Computed values

Rh2MgLa2 (Immm, No. 71) by DFT-r2SCAN -> first-neighbor distance r(Mg–Rh) 2.70 Å, first-neighbor distance r(La–Rh) 3.05 Å
PtIrMgSc (F-43m, No. 216) by DFT-r2SCAN -> first-neighbor distance r(Mg–Ir) 2.75 Å, first-neighbor distance r(Sc–Ir) 2.75 Å, first-neighbor distance r(Sc–Pt) 2.75 Å
melilite-type ZnPb2Si2O7 by DFT-r2SCAN -> Vzz(Si) -2.47 ×10²¹ V/m², asymmetry parameter of the electric field gradient at Si 0.99
Al2CuSe3I (Cm, No. 8) by r2SCAN+rVV10 -> formation energy -0.78 eV/atom
ZnFe4 (I4/m, No. 87) by DFT-r2SCAN -> mean atomic volume 12.1 Å^3/atom
W3ScB4 (Pmm2, No. 25) by DFT-r2SCAN -> bulk modulus B0 276 GPa
Al7Zn2Mo2 (C2/m, No. 12) by DFT-r2SCAN -> abs(CQ) for Zn 26.0 MHz, highest NQR transition frequency for Zn 7.78 MHz
Zn4AgCa5 (P4/mmm, No. 123) by DFT-r2SCAN -> interband imaginary permittivity ε″ at 3 eV 5.8, interband imaginary permittivity ε″ at 5 eV 3.5